[MACE-MPA-0 (machine-learned potential)] (110)-oriented Ru2NbTi surface in #123, 8.7 Å slab: surface energy = 2.22 J/m²
[GGA-PBE] (110)-oriented B3 AlAs surface, 6.1 Å slab: surface energy = 0.76 J/m²
[GGA-PBEsol] ordered Sc0.5Al0.25In0.25N in #10: hole conductivity effective mass (directional harmonic mean) = 0.416 mₑ, ΔH_mix relative to Sc3InN4 (R-3m) and Al3InN4 (R-3m) = 55.17 meV per atom
[MACE-MPA-0 (machine-learned potential)] ordered Ba0.5Sr0.5Al0.5Ga3.5 in #8: isotropic shear modulus μ (Hill approximation) = 25.79 GPa, Hill-averaged Young's modulus = 64.99 GPa, maximum zone-centre phonon frequency ω_max of the modelled cell = 230.8 cm⁻¹, ΔH_mix relative to BaSrGa8 (C2/m) and BaSrAl8 (C2/m) = -9.003 meV per atom, ν_VRH = 0.260, polycrystalline longitudinal elastic wave velocity vl = 3.813 km/s
[PET-MAD-S 1.6 (machine-learned potential)] (001)-oriented Al3Zn2 surface in #71, 14.1 Å slab: surface energy = 1.07 J/m²
[LAK] (110)-oriented TaAlO4 surface in #12, 10.9 Å slab: calculated energy band gap = 4.32 eV
[r²SCAN] tetragonal WSi2, biaxially strained by -3.6% in the (001) plane: density of states within about 0.4 eV of the Fermi energy = 0.124 states/eV per atom
[GGA-PBE] GeAlAsSe in #123, neutral As-on-Se antisite defect (AsSe), 32-atom cell, μi = μi(pure element): formation energy E_f = 0.63 eV
[r²SCAN] ScIn3O6 in Pc: mass density = 6.626 g/cm3, avg. NN distance rNN = 2.121 Å, a-axis lattice constant = 5.481 Å, cell length b = 5.589 Å, c-axis length = 9.642 Å, conventional unit-cell parameter β = 124.5 deg
[GGA-PBE] calcite-type MnCO3: a-axis lattice constant = 4.806 Å, c-axis length = 15.76 Å; vs lab value: a = 4.768, c = 15.635 Å (rhodochrosite, single crystal, X-ray diffraction)
[LDA] ordered NbWS2.5TeSe0.5 in #6 (remark: doubtful: the average over energy may be far from the value at the Fermi level itself, and can even change the other way): density of states within about 0.4 eV of the Fermi energy = 0.369 states/eV per atom
[SevenNet-0 (machine-learned potential)] BaSrHfSnO6 in P2/m: Debye temperature from elastic constants = 469.4 K
[rev-vdW-DF2] scacchite (MnCl2) in R-3m, sheet, 2 layers (remark: not the ground state): avg. NN distance rNN = 2.530 Å, thickness between the outermost atoms = 8.643 Å, average spacing between adjacent layers = 5.849 Å
[PBE0@PBE] MgAlInO4 in #8: calculated energy band gap = 4.76 eV
[PBE+D3] GaAlAs2 in P-4m2, Sn substituting for Al, under +2% of biaxial strain in the (001) plane, 1 in 8 (remark: doubtful: it includes the strain energy of another functional's geometry): substitutional energy = 1.49 eV
[GGA-PBE] (100)-oriented Ga2Pt2Y surface in #139, 4.1 Å slab: surface energy = 1.16 J/m²
[r2SCAN+D3(BJ)] Hf3SSe5 in R3, sheet, 1 layer: hole conductivity effective mass (directional harmonic mean) = 0.210 mₑ
[HSE] MoSeTe in P63mc, sheet, 1 layer (remark: doubtful): valence band maximum below the vacuum level = 5.12 eV
[GFN1-xTB (tight binding)] NbSe2, substitutional As on the Se site (AsSe) in a sheet, doped with 5.56% arsenic: density of states within about 0.4 eV of the Fermi energy = 0.850 states/eV per atom
[MACE-MPA-0 (machine-learned potential)] ordered Ge1.5Si1.5N4 in #174, substitutional C on the N site (CN) (next to 2 Ge and 1 Si), 1-in-16 replacement: substitutional energy = 2.66 eV
[GGA-PBE] MoTaN in #129, neutral Ta vacancy defect (VTa), simulation box of 24 atoms: density of states within about 0.4 eV of the Fermi energy = 0.383 states/eV per atom
[rev-vdW-DF2] ordered W0.5Mo0.5SeTe in #187, substitutional Ta on the W site (TaW), 1-in-4 replacement: substitutional energy = -0.53 eV
[WC] WVN2 in P-3m1, (10-10) surface, 4.9 Å film: calculated energy band gap = 0.00 eV
[B3LYP] alpha-Bi2SeO5 in Aem2, neutral Bi vacancy (site 2 of 3), 32-atom cell: calculated HOMO-LUMO gap = 2.172 eV, total spin magnetic moment of the cell = 1 Bohr magnetons, maximum atom-resolved spin moment = 0.669 Bohr magnetons
[GGA-PBE] Cd3Hg2SeTe4 in I-4m2: ΔHf = -0.36 eV/atom
[PBE+D3(BJ)] cristobalite-like BAsO4: calculated energy band gap = 4.50 eV
[r²SCAN] famatinite (Cu3SbS4), substitutional W on the Sb site (WSb), 1-in-4 replacement: density of states within about 0.4 eV of the Fermi energy = 0.221 states/eV per atom
[PET-OMat-S (machine-learned potential)] SnSi2 in P3m1: atomic volume = 25.2 A^3/atom
[GGA-PBEsol] (11-20)-oriented ordered TiSi0.5Ge0.5 surface in #187, 7.0 Å slab: density of states within about 0.2 eV of the Fermi energy = 1.074 states/eV per atom
[GGA-PBEsol] (11-20)-oriented GaInScN3 surface in #156, 9.5 Å slab (remark: doubtful: the gap is so narrow that the bands may be crossed or inverted): calculated Eg (direct) = 0.042 eV
[LDA] CdCl2 in #166, 2D slab, 1L: valence band maximum below the vacuum level = 8.20 eV
[GGA-PBEsol] (10-10)-oriented SiGe5C6 surface in #157, 14.3 Å slab: surface energy = 1.03 J/m²